DFT results

When a Cr-for-In substitution (Cr_In) in ZnInGaO₄ (indium gallium zinc oxide) (R3m) (ordered supercell, q = 0, 3 unpaired spins, defect density 1e20 cm⁻³) is calculated with PBEsol (partly with r²SCAN force constants) + T-matrix and Boltzmann transport (remark: the same calculation in r2SCAN missed its lab check; leaves out scattering by the defect's spin or reorientation; the real, disordered material conducts heat much less well), the mean phonon-defect scattering rate (0.5 THz) is 0.0075 ns⁻¹, the mean phonon-defect scattering rate (1 THz) is 0.12 ns⁻¹, the mean phonon-defect scattering rate (1.5 THz) is 0.69 ns⁻¹, the mean phonon-defect scattering rate (2 THz) is 1.7 ns⁻¹, the mean phonon-defect scattering rate (3 THz) is 15 ns⁻¹ and the mean phonon-defect scattering rate (4 THz) is 37 ns⁻¹.

We ran RPBE//rev-vdW-DF2 on CpH adsorbed on Ru(10-15) (remark: the same calculation in rev-vdW-DF2 missed its lab check on binding energies) and found that its harmonic free energy of adsorption at 10 Pa (200 °C) is -0.29 eV, its harmonic free energy of adsorption at 10 Pa (300 °C) is -0.01 eV and its harmonic free energy of adsorption at 10 Pa (400 °C) is 0.25 eV.

When the CH₃CH₂OH + O → CH₃CH₂O + OH reaction with all species adsorbed on Mo(110) is calculated with optB88-vdW//rev-vdW-DF2 (remark: not checked against measurements), the reaction energy (each species adsorbed separately) is -0.51 eV.

When 1,2,4-triazole adsorbed on amorphous SiO2 with 4.1 Si-CH3 per nm² (0.69 intact molecules per nm²) is calculated with RPBE-D3//r²SCAN+rVV10 (remark: not checked against measurements; one small patch, and a learned potential made the glass), the adsorption energy (negative if bound) is -0.53 eV.

When a surface Ir atom (bonded to 9 Ir, and to S of the adsorbate; 1.1 Å below the adsorbate-free surface's top heavy atom) beside reacted SF4 (split into F2OS (with O from the slab, on Ir) and 2 × F (on Ir)) on 0.25 ML O(fcc)/Ir(111)-(2×2) (adsorbed at a surface density of 0.98 × 10¹⁴ per cm²) is calculated with PBEsol ΔSCF on r²SCAN+rVV10 geometries (remark: its lab check passed, but had no case like this; other products may be lower), the core-level Ir 4f7/2 binding energy (from the Fermi level, calibrated to one measured line) is 60.80 eV and the core-level Ir 4f7/2 binding-energy shift (relative to the substrate's own line) is -0.01 eV.

We ran RPBE//r²SCAN+rVV10 on the removal of one surface atom as SiF4(g) on rearranged form of amorphous Si3N4 with F and NH, after replacing 0.9 N per nm² by 3 F each (1.16 nm^2 surface supercell) (remark: not checked against measurements; an upper bound; one patch of a glass that a learned potential made) and found that its removal energy (at the easiest site found, with any ligands taken from the surface) is 3.91 eV.

We ran HSE06 hybrid DFT on an As-for-Hf substitution (As_Hf) in m-hafnium oxide (charge -2, spin 1/2, about C1 symmetry, nucleus: Hf with 7 O at 1.96 to 2.27 Å, 3.29 Å from the atom with the most spin) (remark: this charge is never the stable one; the isotropic part lacks core polarization) and found that its isotropic ¹⁷⁷Hf hyperfine coupling a is 5.29 MHz and its axial ¹⁷⁷Hf hyperfine coupling b (A∥ = a + 2b) is 0.89 MHz.

When layered h-AlN (constrained flat) with 25% B on the cation sublattice and the dopants restricted to every other c-plane (Al₃₆B₁₂N₄₈ supercell, cell shape and volume relaxed to zero stress) is calculated with HSE06 on r²SCAN+rVV10 geometries (remark: not checked against measurements), the highest filled level relative to the wurtzite phase's (aligned at the anions) is 0.13 eV and the lowest empty level relative to the wurtzite phase's (aligned at the anions) is -0.18 eV.

When an aluminum–oxygen divacancy (V_Al–V_O) in theta-alumina (charge +1, spin 1, on the Al site with 4 O at a mean 1.77 Å and the O site with 3 Al at a mean 1.83 Å, about C1 symmetry, nucleus: Al with 4 O at 1.75 to 1.79 Å, 3.41 Å from the atom with the most spin) is calculated with HSE06 hybrid DFT (remark: the isotropic part lacks core polarization), the isotropic ²⁷Al hyperfine coupling a is -7.98 MHz and the axial ²⁷Al hyperfine coupling b (A∥ = a + 2b) is -0.34 MHz.

When As on Si's site next to O on C's site in 4H-SiC (P63mc) (4H polytype, charge +2, spin 1/2, on the hexagonal site of C and the quasi-cubic site of Si, about Cs symmetry, nucleus: Si with 4 C at 1.87 to 1.89 Å, 2.98 Å from the atom with the most spin) is calculated with r²SCAN on HSE06 geometries, the net spin on the atom (in its Voronoi cell) is 0.022 electrons.

When a Sb-for-N substitution (Sb_N) in α-gallium nitride (total spin moment of 1 μB in the +3 charge state and 2 μB in the +2 charge state) is calculated with HISS (remark: the spin is unsure; a lower electronic state was found; one vibration describes it poorly; such barriers missed their lab check, and real ones can be far lower), the classical capture barrier from the configuration-coordinate curves (electron capture at charge +3) is 0.91 eV and the classical capture barrier from the configuration-coordinate curves (hole capture at charge +2) is 0.17 eV.

When an O atom (bonded to 2 Si at 1.60 to 1.67 Å with an angle of 148°; 3.4 Å from the defect's centre; 1.6 Å into the amorphous SiO2 from the interface at the C face (000-1) of 4H-SiC) at interstitial C (charge -1; spin moment 1 μB; 0.4 Å into the amorphous SiO2 from the interface at the C face (000-1) of 4H-SiC) in a stack of SiO₂ on 4H-SiC(0001) and (000-1) (model 3) is calculated with HSE06 hybrid DFT (remark: one small model of the interface; a lower structure may be missing), the intrinsic-atomic-orbital (IAO) charge of O (ground state) is -0.90 e.